{"compound": "tetragonal Hf1 Ir4 Sn1 Zn2", "space_group": "P4/mmm", "method": "r2SCAN meta-GGA", "Hf-site Vzz [×10²¹ V/m²]": -6.26, "magnitude of the Hf quadrupole coupling constant [MHz]": 510, "highest NQR transition frequency for Hf [MHz]": 109, "Ir-site Vzz [×10²¹ V/m²]": 15.4, "electric field gradient asymmetry η at the iridium nucleus": 0.13}
{"compound": "orthorhombic B4 Ca2 Co2 Ir1 Rh2", "space_group": "Fmmm", "method": "r2SCAN meta-GGA", "Ir-site Vzz [×10²¹ V/m²]": 23.0, "electric field gradient asymmetry η at the iridium nucleus": 0.04}
{"compound": "orthorhombic Ni1 Pt2 Ru1", "space_group": "Pmmm", "method": "r2SCAN meta-GGA", "Pt-site Vzz [×10²¹ V/m²]": 4.84, "electric field gradient asymmetry η at the platinum nucleus": 0.02}
{"compound": "hexagonal Au2 La1 Pt3", "space_group": "P6/mmm", "method": "r2SCAN meta-GGA", "Pt-site Vzz [×10²¹ V/m²]": -22.2, "electric field gradient asymmetry η at the platinum nucleus": 0.86}
{"compound": "orthorhombic Cs3 H7 Os1", "space_group": "Fmm2", "method": "r2SCAN meta-GGA", "Os-site Vzz [×10²¹ V/m²]": -13.8, "electric field gradient asymmetry η at the osmium nucleus": 0.10, "magnitude of the Os quadrupole coupling constant [MHz]": 287, "highest NQR transition frequency for Os [MHz]": 144}
{"compound": "monoclinic Ir1 Rh2 Se6", "space_group": "C2/m", "method": "r2SCAN meta-GGA", "Ir-site Vzz [×10²¹ V/m²]": 9.91, "electric field gradient asymmetry η at the iridium nucleus": 0.50, "magnitude of the Ir quadrupole coupling constant [MHz]": 195, "highest NQR transition frequency for Ir [MHz]": 102}
{"compound": "tetragonal Bi1 Ir1 O6 Pd1", "space_group": "P42nm", "method": "r2SCAN meta-GGA", "Ir-site Vzz [×10²¹ V/m²]": 22.5, "electric field gradient asymmetry η at the iridium nucleus": 0.83}
{"compound": "tetragonal Al5 Au1 Ni4", "space_group": "P4/mmm", "method": "r2SCAN meta-GGA", "Au-site Vzz [×10²¹ V/m²]": 4.00, "electric field gradient asymmetry η at the gold nucleus": 0.00, "magnitude of the Au quadrupole coupling constant [MHz]": 52.9, "highest NQR transition frequency for Au [MHz]": 26.4}
{"compound": "monoclinic Au1 Ca8 Rh2", "space_group": "Cm", "method": "r2SCAN meta-GGA", "Au-site Vzz [×10²¹ V/m²]": 10.5, "electric field gradient asymmetry η at the gold nucleus": 0.69, "magnitude of the Au quadrupole coupling constant [MHz]": 138, "highest NQR transition frequency for Au [MHz]": 74.4}
{"compound": "orthorhombic Dy1 Ga1 Pt1", "space_group": "Pnma", "method": "r2SCAN meta-GGA", "Pt-site Vzz [×10²¹ V/m²]": 29.3, "electric field gradient asymmetry η at the platinum nucleus": 0.31}
{"compound": "rhombohedral Al1 Au2 Y1", "space_group": "R-3m", "method": "r2SCAN meta-GGA", "Au-site Vzz [×10²¹ V/m²]": 15.4, "electric field gradient asymmetry η at the gold nucleus": 0.00, "magnitude of the Au quadrupole coupling constant [MHz]": 204, "highest NQR transition frequency for Au [MHz]": 102}
{"compound": "rhombohedral In2 Ir2 Mg3", "space_group": "R-3m", "method": "r2SCAN meta-GGA", "Ir-site Vzz [×10²¹ V/m²]": 8.01, "electric field gradient asymmetry η at the iridium nucleus": 0.00, "magnitude of the Ir quadrupole coupling constant [MHz]": 158, "highest NQR transition frequency for Ir [MHz]": 79.1}